First-principles data

Compound	Case	Theory	Remark	CBM depth below vacuum [eV]
MoSTe	free-standing 2D crystal, two layers, parallel, S over a hollow	HSEsol	doubtful	3.27
PtSSe	free-standing 2D crystal, two layers, turned 180°, Se over S	DFT-LDA	doubtful	5.62
WSeTe	free-standing 2D crystal, two layers, parallel, Te over a hollow	vdW-DF	doubtful	4.71
Ge2SbBiSe5	sheet, two layers, turned 180°, Se over Sb	HSE	-	4.65
HfSTe	free-standing 2D crystal	DFT-LDA	-	5.48
WO$_2$	free-standing 2D crystal	r²SCAN	-	5.12
Al2SeS	sheet, two layers, parallel, Se over a hollow	DFT-LDA	doubtful	4.10
WS$_2$	free-standing 2D crystal, two layers, turned 180°, S over S	r²SCAN+rVV10	-	3.95
ZrS2	sheet, two layers, turned 180°, S over S	HSE	-	5.30
Bi$_2$S$_3$	free-standing 2D crystal, two layers, parallel, S over Bi	PBE+D3	-	5.45
Bi$_2$Te$_3$	free-standing 2D crystal, two layers, parallel, Te over Bi	RPBE+D3	-	3.60
InGaS2	sheet, two layers, parallel, S over In	PBE+rVV10L	doubtful	4.98